Calculated properties

orthorhombic Sr3SSe2 in Immm, no. 71, neutral Vac_Se defect, 30-atom supercell by r²SCAN -> mean outward shift of the defect site's first shell of neighbours -0.025 Å, largest shift of a host atom 0.036 Å
monoclinic Ge4Bi3InTe10 in Pm, no. 6, neutral Vac_Ge defect (site 3 of 4), 36-atom supercell by r2SCAN+rVV10 -> mean outward shift of the defect site's first shell of neighbours -0.056 Å, largest shift of a host atom 0.268 Å
tetragonal CaPtPdAl2 in P4/nmm, no. 129, neutral Vac_Ca defect, 40-atom supercell by r²SCAN -> mean outward shift of the defect site's first shell of neighbours -0.020 Å, largest shift of a host atom 0.080 Å
monoclinic SnGe3Si in Cm, no. 8, neutral Vac_Ge defect (next to 3 Si and 1 Sn), 30-atom supercell by r²SCAN -> mean outward shift of the defect site's first shell of neighbours -0.530 Å, largest shift of a host atom 2.284 Å
monoclinic Sr2RuCoO6 in C2/m, no. 12, neutral Vac_Ru defect, 40-atom supercell by r²SCAN -> mean outward shift of the defect site's first shell of neighbours 0.287 Å, largest shift of a host atom 0.394 Å
In3Al5PAs7 in Pm, neutral As vacancy (site 2 of 7), 32-atom cell by r²SCAN -> mean outward shift of the defect site's first shell of neighbours -0.133 Å, largest shift of a host atom 0.799 Å
Pt3Pd3Zn in P63/m, neutral Pt vacancy, 28-atom cell by r²SCAN -> mean outward shift of the defect site's first shell of neighbours -0.051 Å, largest shift of a host atom 0.139 Å
hexagonal HfTiN2 in P63/mmc, no. 194, neutral Vac_Ti defect, 32-atom supercell by r²SCAN -> mean outward shift of the defect site's first shell of neighbours 0.098 Å, largest shift of a host atom 0.148 Å
orthorhombic PtPd14Cu in Amm2, no. 38, neutral Pt_Pd defect (site 1 of 7), 48-atom supercell by r²SCAN -> mean outward shift of the defect site's first shell of neighbours -0.002 Å, largest shift of a host atom 0.008 Å
Ga4Al4P7As in R3m, neutral Ga vacancy (site 1 of 4), 48-atom cell by r²SCAN -> mean outward shift of the defect site's first shell of neighbours -0.125 Å, largest shift of a host atom 0.146 Å
trigonal CsTiO6I in P312, no. 149, neutral Vac_O defect, 27-atom supercell by HSE06 -> mean outward shift of the defect site's first shell of neighbours 0.204 Å, largest shift of a host atom 0.562 Å
tetragonal MgAg2GeTe4 in I-42m, no. 121, neutral Mg_Ag defect, 32-atom supercell by r²SCAN -> mean outward shift of the defect site's first shell of neighbours 0.018 Å, largest shift of a host atom 0.068 Å